compound  symmetry  system  theory  remark  result
CsCl-type TaMo  -  -  r2SCAN  -  volume per atom 16.6 Å³ per atom
Mg2CdZnSe4  I-42m  -  r2SCAN  -  volume per atom 25.9 Å³ per atom
AlSiCN  No. 31  (010) face  r2SCAN  -  E_surf 2.34 J/m²
KDyO2  No. 166  -  r2SCAN  -  lattice thermal conductivity along the most conductive direction at 300 K (BTE, r2SCAN) 11.82 W/(m·K)
NbCrGe  No. 189  -  PBEsol  -  volume per atom 14.3 Å³ per atom
Ba2CuTeO6  No. 12  -  r²SCAN+U with the gap of HSE06, with independent particles  -  k_film(193 nm) 0.34; thin-film refractive index (n) at λ = 193 nm 2.08
BaCd2O3  Immm  -  HSE06  -  theoretical band-gap energy 1.59 eV
AgMg2GaTe4  No. 121  -  HSE06 with independent particles, at long wavelengths  -  long-wavelength birefringence in the independent-particle approximation with HSE06 bands 0.035; static refractive index (HSE06, independent-particle approximation) 2.51
PbGa4O8  No. 12  -  HSE06  -  volume per atom 11.9 Å³ per atom
Ca2ZrO4  Pbam  -  Boltzmann equation in the hybrid HSE06  -  ratio of coherences' conductivity κ_C to total lattice thermal conductivity at 300 K (Boltzmann equation, HSE06) 5.52 %; max-to-min anisotropy ratio of the phonon thermal conductivity at 300 K from HSE06 BTE calculations 2.14; κ_L along the lowest-κ direction at 300 K (HSE06, BTE) 6.03 W/(m·K); mean relative phonon linewidth at 300 K (HSE06) 2.2 %; average lattice thermal conductivity at 300 K from the Boltzmann transport equation (HSE06) 8.40 W/(m·K)
Na3CdIn  No. 11  -  r2SCAN  -  density ρ 3.82 g/cc; energy above the convex hull of competing phases 10 meV atom⁻¹; cohesion energy 1.49 eV per atom; density of states at the Fermi level 0.30 per eV per atom
BaNi2(AsO4)2  No. 148  -  HSE06  -  Λ at κ_cum/κ_L = 0.5 (HSE06 phonon BTE, 300 K) 7.4 nm; four-phonon scattering fraction for heat-carrying phonons at 300 K (BTE, HSE06) 15.5 %; HSE06 isotope effect P = κ_pure/κ_nat − 1 on the lattice thermal conductivity at 300 K 0.45 %
ScTi3N4  No. 166  gap: HSE06, wavelength: 193, period: 100, width: 30, height: 150  Meep, on PBEsol  -  wire-grid PER at 193 nm 27.2 dB; transmission of the wire grid at 193 nm 29 %
Gd3InO6  No. 148  -  r²SCAN+rVV10  without LO-TO splitting  highest Γ-point phonon frequency 600 1/cm
Zr10RhSb5  I422  -  r2SCAN  -  density ρ 7.76 g/cc; energy above the convex hull of competing phases 11 meV atom⁻¹; cohesion energy 5.47 eV per atom; density of states at the Fermi level 0.65 per eV per atom
NaPt3Ga2  No. 191  element: Na  PBEsol, harmonic  -  PBEsol rms displacement of Na along one axis at 298 K 0.192 Å